{"formula": "AuCu2InSn4", "sg": "P-3m1", "case": "Pt at the Cu position (Pt_Cu), 1 out of 8", "xc": "SCAN", "remark": "doubtful: it includes the strain energy of another functional's geometry", "ΔE_sub [eV]": -1.39}
{"formula": "Fe2Al(0001) slab", "sg": "P-3m1", "case": "12.7 Å thick layer", "xc": "v2-sregTM", "near-Fermi-level density of states (DOS, window half-width ≈ 0.2 eV) [states/eV per atom]": 0.576, "spin polarization near the Fermi level [%]": -14.42, "maximum local spin moment [Bohr magnetons]": 2.358}
{"formula": "Sn3Ge4", "sg": "Cm", "case": "neutral Ge-on-Sn antisite (Ge_Sn) (site 1 of 6), in the tin-rich limit, using a cell of 42 atoms", "xc": "r2SCAN meta-GGA", "energy of formation [eV]": -0.04}
{"formula": "ordered AlP0.75As0.25", "sg": "Pmm2", "xc": "HSE06 hybrid DFT", "a-axis lattice constant [Å]": 3.909, "lattice parameter b [Å]": 7.818, "lattice constant c [Å]": 5.523}
{"formula": "ordered AlP0.2Sb0.2As0.6", "sg": "Cm", "xc": "DFT (PBEsol)", "average electron effective mass [m₀]": 0.32}
{"formula": "Ba2MgS2I2", "sg": "I4/mmm", "xc": "r2SCAN meta-GGA", "average electron effective mass [m₀]": 0.50}
{"formula": "MnCo4Ga3", "sg": "R-3m", "case": "neutral Mn vacancy, 32-atom cell, from the pure elements", "xc": "r2SCAN meta-GGA", "energy of formation [eV]": 2.73}
{"formula": "MoFePtNi", "sg": "I-4m2", "xc": "r2SCAN meta-GGA", "remark": "doubtful", "ΔHf [eV per atom]": -0.12}